Calculated properties

Ti5CuAl4 in P4/mmm, (101) surface, 11.1 Å film
functional: HSE06
work function: 3.7 eV